DFT results

- MgO6SnTe (P-31c): DFT-r2SCAN u_rms of O along c at 298 K 0.078 Å, rms displacement of O perpendicular to c at 298 K 0.073 Å
- LaO6SbZr (P312), at 300 K: DFT-r2SCAN 50% thermal conductivity accumulation frequency at 100 nm grain size 71 cm⁻¹, 90% thermal conductivity accumulation frequency at 100 nm grain size 260 cm⁻¹
- CdO2Zn (Pmn21): r2SCAN + SOC (remark: The undoped crystal's own electrons and holes change the coefficient by 10 μV/K or more up to 10¹⁹ per cm³ at 600 K and up to 10²⁰ at 900 K, and the second set's often at heavier doping and lower temperature too. Those values, of which some even have their sign reversed, hang on the gap, and on giving electrons and holes the same relaxation time. r2SCAN usually makes a gap too narrow. HSE06 gives these bands a gap of 1.47 eV) intrinsic Seebeck coefficient along the a axis at 300 K -536 μV/K, intrinsic Seebeck coefficient along the a axis at 600 K -246 μV/K, intrinsic Seebeck coefficient along the a axis at 900 K -159 μV/K, intrinsic b-axis thermopower at 300 K -510 μV/K, intrinsic b-axis thermopower at 600 K -241 μV/K, intrinsic b-axis thermopower at 900 K -165 μV/K
- Li4SnS4 (Pnma): DFT-r2SCAN √⟨u_a²⟩ of Li at 298 K 0.149 Å, RMS atomic displacement (Li, b axis, 298 K) 0.196 Å, u_rms of Li along c at 298 K 0.196 Å, √⟨u_a²⟩ of Sn at 298 K 0.110 Å, RMS atomic displacement (Sn, b axis, 298 K) 0.111 Å, u_rms of Sn along c at 298 K 0.102 Å
- BiSe3Y (R3m): r2SCAN+rVV10 centroid of the Y-projected phonon DOS 144 cm⁻¹, centroid of the Bi-projected phonon DOS 76 cm⁻¹, centroid of the Se-projected phonon DOS 130 cm⁻¹
- orthorhombic FeGdO3, at 300 K: r2SCAN+U lattice thermal conductivity κ_L 5.7 W/(m·K), isotopically pure lattice thermal conductivity 5.8 W/(m·K), lattice thermal conductivity of a polycrystal with 100 nm grains 3.7 W/(m·K), lattice thermal diffusivity (D_lat) 2.0 mm²/s, C_V per unit volume 2.89 MJ/(m³ K), heat-capacity-weighted anharmonic phonon linewidth as a percentage of frequency 2.4
- CdHgTe2 (Pmn21): r2SCAN + SOC (remark: The undoped crystal's own electrons and holes change the coefficient by 10 μV/K or more up to 10¹⁸ per cm³ at 300 K, up to 10¹⁹ at 600 K and up to 10²⁰ at 900 K, and the second set's often at heavier doping and lower temperature too. Those values, of which some even have their sign reversed, hang on the gap, and on giving electrons and holes the same relaxation time. r2SCAN usually makes a gap too narrow. HSE06 gives these bands a gap of 0.45 eV) intrinsic Seebeck coefficient along the a axis at 300 K -167 μV/K, intrinsic Seebeck coefficient along the a axis at 600 K -112 μV/K, intrinsic Seebeck coefficient along the a axis at 900 K -95 μV/K, intrinsic b-axis thermopower at 300 K -175 μV/K, intrinsic b-axis thermopower at 600 K -114 μV/K, intrinsic b-axis thermopower at 900 K -97 μV/K
- BiIMnSe2 (C2/m): r2SCAN+rVV10 and PBEsol+U strongest infrared line wavenumber 102 cm⁻¹, integrated molar absorption coefficient of the strongest IR band 403 km/mol, summed IR intensity ΣI_IR 1459 km/mol, highest polar LO phonon frequency 216 cm⁻¹
- La2GaAlO6 (C2/m), holes: HSE06 + SOC Seebeck coefficient (1e+18 cm⁻³ doping, 300 K) 724 μV/K, Seebeck coefficient (1e+19 cm⁻³ doping, 300 K) 526 μV/K, Seebeck coefficient (1e+20 cm⁻³ doping, 300 K) 335 μV/K, Seebeck coefficient (1e+21 cm⁻³ doping, 300 K) 172 μV/K
- AlGaMgSe2Te2 (P1), at 600 K: r2SCAN+rVV10 median mean free path of heat-carrying phonons 42 nm, median group velocity v_g of the heat carriers 2.0 km/s, median phonon lifetime (heat-carrying modes) 20 ps
- B7Co3IO13 (R3c): r2SCAN+U 1D u_rms(Co) at 0 K 0.043 Å, 1D u_rms(B) at 0 K 0.049 Å, 1D u_rms(O) at 0 K 0.048 Å, 1D u_rms(I) at 0 K 0.039 Å
- Na2UTeO7 (Ama2): DFT-r2SCAN refractive index n_a (E ∥ a) 1.958, refractive index for light polarized along the b axis 1.975, refractive index for polarisation parallel to the c-axis 1.861
- V3GaC2 (P63/mmc): DFT-r2SCAN Δa/a_0 in percent at a ΔV/V_0 of 1% 0.33, axial strain ε_c (%) at a volume strain of 1% 0.34
- zinc-blende CdSe: r2SCAN+rVV10 (remark: without LO-TO splitting) maximum zone-center phonon frequency (no LO-TO splitting) 168 cm⁻¹ [measured: zone-centre TO phonon = 169 cm⁻¹ (zincblende, 300 K)]
- Mn3Pt (P-4m2), at 300 K: DFT-r2SCAN (remark: metallic, and in good metals electrons carry most of the heat; the lattice part leaves out scattering by electrons, so may be too high) electronic contribution to the thermal conductivity (WF law, PBEsol, 300 K) 8.2 W/(m·K), lattice thermal conductivity κ_L 6.7 W/(m·K), isotopically pure lattice thermal conductivity 6.8 W/(m·K), lattice thermal conductivity of a polycrystal with 100 nm grains 5.3 W/(m·K), lattice thermal diffusivity (D_lat) 2.5 mm²/s, C_V per unit volume 2.68 MJ/(m³ K), heat-capacity-weighted anharmonic phonon linewidth as a percentage of frequency 1.3
- scottyite (BaCu2O7Si2), at 600 K: DFT-r2SCAN a-axis lattice thermal conductivity of a single 100 nm grain 1.3 W/(m·K), b-axis lattice thermal conductivity of a single 100 nm grain 2.1 W/(m·K), intragrain lattice thermal conductivity along c for a grain size of 100 nm 2.0 W/(m·K)
- AsPdS (P213), XPS S 2p signal, reference: 2H-TaS2, in space group 194: DFT-r2SCAN E_B referred to the Fermi level 161.80 eV, XPS chemical shift 0.99 eV, initial-state contribution to the binding energy shift 1.37 eV, relaxation contribution to the binding energy shift -0.38 eV
- TbAgSn (P63mc): DFT-r2SCAN a-axis plasma energy 2.1 eV, plasma energy along the c axis 1.3 eV
- Ge3La2Zn6 (P-62m): r2SCAN + SOC (remark: The undoped crystal's own electrons and holes change the coefficient by 10 μV/K or more up to 10²⁰ per cm³ at 300 K, up to 10²⁰ at 600 K and up to 10²¹ at 900 K, and the second set's often at heavier doping and lower temperature too. Those values, of which some even have their sign reversed, hang on the overlap, and on giving electrons and holes the same relaxation time. r2SCAN can close a real gap. HSE06 gives these bands no gap) thermopower S (undoped, T = 300 K) -38 μV/K, thermopower S (undoped, T = 600 K) -39 μV/K, thermopower S (undoped, T = 900 K) -25 μV/K
- F2MnO6S2 (P-3): r2SCAN+U+rVV10 and HSE06 high-frequency dielectric constant 2.23, ionic permittivity 2.07, refractive index (RI) 1.49, n_max − n_min 0.063, R (below E_g) 0.039, α_el 10.5 Å³ per formula unit
- Sr6YAl(BO3)6 (R-3): DFT-r2SCAN mean force-constant self-term for Sr 119 N/m, mean force-constant self-term for Y 246 N/m, mean force-constant self-term for Al 293 N/m, mean force-constant self-term for B 623 N/m, mean force-constant self-term for O 309 N/m
- BaO3V (P1): r2SCAN+U √⟨u_a²⟩ of O at 298 K 0.081 Å, RMS atomic displacement (O, b axis, 298 K) 0.080 Å, u_rms of O along c at 298 K 0.083 Å
- O6RuSbSr (P312), at 300 K: DFT-r2SCAN phonon thermal conductivity along the a axis 9.8 W/(m·K), κ_L,b 9.8 W/(m·K), κ_lat (c axis) 4.3 W/(m·K)
- FeGeSc (P-62m): DFT-r2SCAN vibrational free energy at 50 K 35 meV atom⁻¹, vibrational free energy at 100 K 32 meV atom⁻¹, vibrational free energy at 200 K 17 meV atom⁻¹, vibrational free energy at 298 K -9 meV atom⁻¹, vibrational free energy at 600 K -132 meV atom⁻¹, vibrational free energy at 1000 K -353 meV atom⁻¹
- α-CoO6V2: PBEsol+U high-frequency dielectric constant 6.43, ionic permittivity 10.5, refractive index (RI) 2.54, n_max − n_min 0.241, R (below E_g) 0.189, α_el 15.1 Å³ per formula unit
- C18H14MnN8O4 (P-1): r2SCAN+rVV10 vibrational free energy at 50 K 184 meV atom⁻¹, vibrational free energy at 100 K 182 meV atom⁻¹, vibrational free energy at 200 K 175 meV atom⁻¹, vibrational free energy at 298 K 162 meV atom⁻¹, vibrational free energy at 600 K 102 meV atom⁻¹, vibrational free energy at 1000 K -19 meV atom⁻¹
- Ba4S3Se (P2/m), at 300 K: r2SCAN+rVV10 phonon frequency at which cumulative κ_lat reaches 50% of the total 44 cm⁻¹, phonon frequency at which cumulative κ_lat reaches 90% of the total 101 cm⁻¹
- Nd2O4 (C2/m), at 600 K: DFT-r2SCAN phonon thermal conductivity along the a axis 5.8 W/(m·K), κ_L,b 5.9 W/(m·K), κ_lat (c axis) 4.2 W/(m·K)
- HfSn2F8 (C2/m), holes: HSE06 + SOC maximum power factor per unit relaxation time (PF/τ) at 300 K 6.9 ×10¹⁰ W/(m K² s), maximum power factor per unit relaxation time (PF/τ) at 600 K 18 ×10¹⁰ W/(m K² s), maximum power factor per unit relaxation time (PF/τ) at 900 K 23 ×10¹⁰ W/(m K² s)
- Cu2S4TiZn (I-42m): HSE06 + SOC intrinsic electrical conductivity divided by the relaxation time at 900 K 0.00043 ×10¹⁸ per Ω m s
- CaMnO3 (R-3): r2SCAN+U 1D u_rms(Ca) at 0 K 0.047 Å, 1D u_rms(Mn) at 0 K 0.035 Å, 1D u_rms(O) at 0 K 0.055 Å
- Ba2UO2(PO4)2 (P-1): DFT-r2SCAN (remark: without LO-TO splitting) maximum zone-center phonon frequency (no LO-TO splitting) 1136 cm⁻¹